Simulation summary

When ordered GaTe₀.₂₅Se₀.₇₅ (P6₃mc, no. 186) (+1% uniaxial deformation along [1-100]) is calculated with PET-OMAD-S+D3(BJ) (machine-learned potential), the strain energy E_s is 0.585 meV/atom and the tension-positive uniaxial stress is 0.774 GPa. When PtIrBaO₆ (P312, no. 149) (ε_biax = -0.5% in the (0001) plane) is calculated with MACE-MPA-0 (machine-learned potential), the strain energy E_s is 0.430 meV/atom and the average in-plane stress (tensile positive) is -0.867 GPa. We ran r2SCAN on SnLa₂SrO₆ (R3, no. 146) (ε_biax = -1% in the (0001) plane) and found that its strain energy E_s is 2.427 meV/atom and its average in-plane stress (tensile positive) is -2.370 GPa. When Ti7Mn2 (C2/m) (-1.6% biaxial strain in the (001) plane) is calculated with SevenNet-l3i5 (machine-learned potential), the strain energy E_s is 3.698 meV/atom and the average in-plane stress (tensile positive) is -2.435 GPa. We ran PET-OMat-S (machine-learned potential) on Ti₂MoNbO₈ (C222, no. 21) (ε_biax = -4.5% in the (001) plane) and found that its strain energy E_s is 26.86 meV/atom and its average in-plane stress (tensile positive) is -7.418 GPa. We ran PBEsol on wurtzite InN (+1.5% shear deformation between [11-20] and [1-100]) and found that its strain energy E_s is 0.574 meV/atom and its τ_shear is 0.790 GPa. When L12 TiCo3 (Pm-3m) (+3% biaxial strain in the (110) plane, other dimensions held) is calculated with LDA (remark: doubtful), the strain energy E_s is 33.87 meV/atom and the average in-plane stress (tensile positive) is 15.81 GPa. When SnCd3STe3 (P3m1) (-0.8% biaxial strain in the (11-20) plane) is calculated with PBEsol, the strain energy E_s is 0.649 meV/atom and the average in-plane stress (tensile positive) is -0.340 GPa.